| crystal | case | functional | remark | ⁷¹Ga NMR quadrupolar coupling parameter C_Q [MHz] |
|---|---|---|---|---|
| low-density non-crystalline InGaZnO4 (mass density 5.53 g/cm³) | Ga atom (bonded to 4 O at 1.82 to 1.91 Å), no defects, quench #2 | LAK on r²SCAN geometries | such values missed their lab check; a learned potential made the glass | -16.6 |
| amorphous In-Ga-Zn oxide (In:Ga:Zn = 1:2:1) | Ga atom (bonded to 5 O at 1.82 to 1.99 Å), defect-free, quenched sample 1 | r²SCAN with semicore states | such values missed their lab check; a learned potential made the glass | -17.0 |